Computed values

When a freestanding HfO$_2$ membrane with (001) faces and 6 cation layers, derived from the antipolar orthorhombic Pbca polymorph (indexed to 10.0 Å × 5.2 Å × 5.0 Å, uncovered surfaces, 1 Si for Hf per 52 Å² of cell area, dopants mid-slab) is calculated with r²SCAN+rVV10 (remark: not checked against measurements), the mean change on doping in the bond vectors of cation layer 1 (counted from the surface, mean of both faces) is 0.04 Å, the mean change on doping in the bond vectors of cation layer 2 (counted from the surface, mean of both faces) is 0.10 Å and the mean change on doping in the bond vectors of cation layer 3 (counted from the surface, mean of both faces) is 0.20 Å. When a free-standing (101) slab of tetragonal (P42/nmc) HfO$_2$ with 6 cation layers (indexed on a 3.6 × 3.6 × 5.2 Å cell, clean surfaces, 1 Ce substituting for Hf per 45 Å² cell, dopants in the surface cation layer) is calculated with r²SCAN+rVV10 (remark: not checked against measurements; the doped film is only metastable), the mean change on doping in the bond vectors of cation layer 1 (counted from the face near the dopants) is 0.18 Å, the mean change on doping in the bond vectors of cation layer 2 (counted from the face near the dopants) is 0.03 Å, the mean change on doping in the bond vectors of cation layer 3 (counted from the face near the dopants) is 0.01 Å, the mean change on doping in the bond vectors of cation layer 4 (counted from the face near the dopants) is 0.00 Å, the mean change on doping in the bond vectors of cation layer 5 (counted from the face near the dopants) is 0.00 Å and the mean change on doping in the bond vectors of cation layer 6 (counted from the face near the dopants) is 0.00 Å. We ran r²SCAN+rVV10 on an isolated AlN(10$\bar{1}$0) slab of 6 cation planes built from the P6_3mc wurtzite phase (3x2 cell, bare film, Lu-doped at 1 Al sites, cell area 92 Å², dopants at the surface cation sites) (remark: not checked against measurements) and found that its mean change on doping in the bond vectors of cation layer 1 (counted from the face near the dopants) is 0.09 Å, its mean change on doping in the bond vectors of cation layer 2 (counted from the face near the dopants) is 0.02 Å, its mean change on doping in the bond vectors of cation layer 3 (counted from the face near the dopants) is 0.00 Å, its mean change on doping in the bond vectors of cation layer 4 (counted from the face near the dopants) is 0.00 Å, its mean change on doping in the bond vectors of cation layer 5 (counted from the face near the dopants) is 0.00 Å and its mean change on doping in the bond vectors of cation layer 6 (counted from the face near the dopants) is 0.00 Å. We ran r²SCAN+rVV10 on a freestanding (010)-oriented HfO$_2$ thin film 6 cation layers thick, cut from the ferroelectric orthorhombic Pca2_1 phase (polar axis c, 2×1 cell, bare, doped with 1 La for Hf and 1 interstitial H per 53 Å² cell, dopants in the outermost cation layer at the face with the higher vacuum level before doping) (remark: not checked against measurements) and found that its mean change on doping in the bond vectors of cation layer 1 (counted from the face with the higher vacuum level before doping) is 0.32 Å, its mean change on doping in the bond vectors of cation layer 2 (counted from the face with the higher vacuum level before doping) is 0.21 Å, its mean change on doping in the bond vectors of cation layer 3 (counted from the face with the higher vacuum level before doping) is 0.08 Å, its mean change on doping in the bond vectors of cation layer 4 (counted from the face with the higher vacuum level before doping) is 0.02 Å, its mean change on doping in the bond vectors of cation layer 5 (counted from the face with the higher vacuum level before doping) is 0.01 Å and its mean change on doping in the bond vectors of cation layer 6 (counted from the face with the higher vacuum level before doping) is 0.00 Å. When a free-standing (110) film of 6 cation layers cut from rutile (P42/mnm) TiO2 (2×1 cell, bare, doped with 1 Be for Ti and 1 O vacancy per 38 Å² cell, dopants in the outermost cation layer) is calculated with r²SCAN+rVV10 (remark: not checked against measurements), the mean change on doping in the bond vectors of cation layer 1 (counted from the face near the dopants) is 0.75 Å, the mean change on doping in the bond vectors of cation layer 2 (counted from the face near the dopants) is 0.11 Å, the mean change on doping in the bond vectors of cation layer 3 (counted from the face near the dopants) is 0.04 Å, the mean change on doping in the bond vectors of cation layer 4 (counted from the face near the dopants) is 0.02 Å, the mean change on doping in the bond vectors of cation layer 5 (counted from the face near the dopants) is 0.01 Å and the mean change on doping in the bond vectors of cation layer 6 (counted from the face near the dopants) is 0.01 Å. We ran r²SCAN+rVV10 on a vacuum-separated HfO$_2$ ($\bar{1}$11) slab containing 6 cation layers and constructed from the monoclinic structure (space group P21/c) (with 2 H2O taken up on each face, doped with 1 Al for Hf and 1 interstitial H per 44 Å² cell, dopants in the second cation layer) (remark: not checked against measurements) and found that its mean change on doping in the bond vectors of cation layer 1 (counted from the face near the dopants) is 0.10 Å, its mean change on doping in the bond vectors of cation layer 2 (counted from the face near the dopants) is 0.22 Å, its mean change on doping in the bond vectors of cation layer 3 (counted from the face near the dopants) is 0.05 Å, its mean change on doping in the bond vectors of cation layer 4 (counted from the face near the dopants) is 0.01 Å, its mean change on doping in the bond vectors of cation layer 5 (counted from the face near the dopants) is 0.00 Å and its mean change on doping in the bond vectors of cation layer 6 (counted from the face near the dopants) is 0.00 Å. We ran r²SCAN+rVV10 on a vacuum-separated ZrO$_2$ ($\bar{1}$11) slab containing 6 cation layers and constructed from the monoclinic structure (space group P21/c) (Zn-doped in the top cation layer, 1 Zn on Zr sites and 1 oxygen vacancy per 44 Å², unpassivated) (remark: not checked against measurements) and found that its mean change on doping in the bond vectors of cation layer 1 (counted from the face near the dopants) is 0.49 Å, its mean change on doping in the bond vectors of cation layer 2 (counted from the face near the dopants) is 0.10 Å, its mean change on doping in the bond vectors of cation layer 3 (counted from the face near the dopants) is 0.05 Å, its mean change on doping in the bond vectors of cation layer 4 (counted from the face near the dopants) is 0.02 Å, its mean change on doping in the bond vectors of cation layer 5 (counted from the face near the dopants) is 0.01 Å and its mean change on doping in the bond vectors of cation layer 6 (counted from the face near the dopants) is 0.01 Å. When a free-standing (001) film of 6 cation layers cut from polar orthorhombic (Pca21) Hf0.5Zr0.5O2 (polar axis c, Hf and Zr in alternate planes, 1×2 cell, with 2 × (OH⁻ added on the positive face and H⁺ added on the negative face), doped with 2 Gd for Hf and 1 O vacancy per 53 Å² cell, dopants in the outermost cation layer at the polarization's positive face) is calculated with r²SCAN+rVV10 (remark: not checked against measurements; includes a lasting rearrangement of the host), the mean change on doping in the bond vectors of cation layer 1 (counted from the polarization's positive face) is 0.53 Å, the mean change on doping in the bond vectors of cation layer 2 (counted from the polarization's positive face) is 0.22 Å, the mean change on doping in the bond vectors of cation layer 3 (counted from the polarization's positive face) is 0.06 Å, the mean change on doping in the bond vectors of cation layer 4 (counted from the polarization's positive face) is 0.02 Å, the mean change on doping in the bond vectors of cation layer 5 (counted from the polarization's positive face) is 0.01 Å and the mean change on doping in the bond vectors of cation layer 6 (counted from the polarization's positive face) is 0.00 Å. When a free-standing (100) film of 6 cation layers cut from polar orthorhombic (Pca21) HfO2 (polar axis c, 1×2 cell, bare, doped with 1 Ca for Hf and 1 O vacancy per 51 Å² cell, dopants in the middle layers) is calculated with r²SCAN+rVV10 (remark: not checked against measurements; the doped film is only metastable), the mean change on doping in the bond vectors of cation layer 1 (counted from the surface, mean of both faces) is 0.24 Å, the mean change on doping in the bond vectors of cation layer 2 (counted from the surface, mean of both faces) is 0.28 Å and the mean change on doping in the bond vectors of cation layer 3 (counted from the surface, mean of both faces) is 0.28 Å. We ran r²SCAN+rVV10 on a free-standing (110) film of 6 cation layers cut from rutile (P42/mnm) TiO2 (2×1 cell, bare, doped with 2 Gd for Ti and 1 O vacancy per 38 Å² cell, dopants in the outermost cation layer) (remark: not checked against measurements; includes a lasting rearrangement of the host) and found that its mean change on doping in the bond vectors of cation layer 1 (counted from the face near the dopants) is 1.12 Å, its mean change on doping in the bond vectors of cation layer 2 (counted from the face near the dopants) is 0.28 Å, its mean change on doping in the bond vectors of cation layer 3 (counted from the face near the dopants) is 0.10 Å, its mean change on doping in the bond vectors of cation layer 4 (counted from the face near the dopants) is 0.05 Å, its mean change on doping in the bond vectors of cation layer 5 (counted from the face near the dopants) is 0.03 Å and its mean change on doping in the bond vectors of cation layer 6 (counted from the face near the dopants) is 0.01 Å. When a freestanding (001)-oriented HfO$_2$ thin film 6 cation layers thick, cut from the ferroelectric orthorhombic Pca2_1 phase (c-axis polar slab, 1×2 periodicity, 2 × (OH⁻ on the positive, H⁺ on the negative face), 1 Nb_Hf and 1 N_O per 52 Å² cell, dopants in the top cation layer of the P− surface) is calculated with r²SCAN+rVV10 (remark: not checked against measurements), the mean change on doping in the bond vectors of cation layer 1 (counted from the polarization's positive face) is 0.00 Å, the mean change on doping in the bond vectors of cation layer 2 (counted from the polarization's positive face) is 0.00 Å, the mean change on doping in the bond vectors of cation layer 3 (counted from the polarization's positive face) is 0.00 Å, the mean change on doping in the bond vectors of cation layer 4 (counted from the polarization's positive face) is 0.01 Å, the mean change on doping in the bond vectors of cation layer 5 (counted from the polarization's positive face) is 0.05 Å and the mean change on doping in the bond vectors of cation layer 6 (counted from the polarization's positive face) is 0.11 Å.